First-principles data

Ni₃OF₅ [Pmn2₁] by r²SCAN+U → field gradient Vzz (O) 16.5 ×10²¹ V/m², field gradient's asymmetry (O) 0.14, quadrupole coupling size (O) 10.2 MHz, highest NQR line (O) 3.05 MHz
Ca₃Be₆(B₃O₁₀)(BO₃)₂F [P6₃/m] by DFT (r2SCAN) → field gradient Vzz (Ca) -2.56 ×10²¹ V/m², field gradient's asymmetry (Ca) 0.06, quadrupole coupling size (Ca) 2.52 MHz, highest NQR line (Ca) 0.540 MHz, field gradient Vzz (Be) 0.22 ×10²¹ V/m², field gradient's asymmetry (Be) 0.40
Ba3Au4Ge2 [C2/m] by DFT (r2SCAN) → field gradient Vzz (Ge) -7.74 ×10²¹ V/m², field gradient's asymmetry (Ge) 0.33, quadrupole coupling size (Ge) 36.7 MHz, highest NQR line (Ge) 6.06 MHz
Rb₂CmF₆ [P-62m] by DFT (r2SCAN) → field gradient Vzz (Rb) 6.04 ×10²¹ V/m², field gradient's asymmetry (Rb) 0.38, quadrupole coupling size (Rb) 19.5 MHz, highest NQR line (Rb) 9.98 MHz